Computed values

r2SCAN predicts that InGa2Ge3 in Imm2 has a net magnetization of 0.00 μB per atom.

r2SCAN predicts that dicopper trioxide in R-3c has a net magnetization of 0.00 μB per atom.

r2SCAN+rVV10 gives PdTe in P21/c a net magnetization of 0.00 μB per atom.

r2SCAN predicts that Ba2GeP4Si in Fddd has a net magnetization of 0.00 μB per atom.

r2SCAN predicts that Sc3MgSi (scandium magnesium silicide) in P4/nmm (remark: the magnetic order is undecided) has a net magnetization of 0.08 μB per atom.

r2SCAN gives intermetallic VCu2Au in P4/mmm a net magnetization of 0.00 μB per atom.

r2SCAN predicts that Fe2TiGa in I4/mmm has a net magnetization of 0.93 μB per atom.

r2SCAN gives O6SiZr2 in P42/mnm a net magnetization of 0.00 μB per atom.

r2SCAN predicts that ζ-vanadia has a net magnetization of 0.00 μB per atom.

r2SCAN gives intermetallic Zr3Ti2Mn3 in P63/mmc a net magnetization of 0.63 μB per atom.

r2SCAN gives intermetallic LuOsPd in Pnma a net magnetization of 0.00 μB per atom.

r2SCAN+rVV10 gives PRhS in Pca21 a net magnetization of 0.00 μB per atom.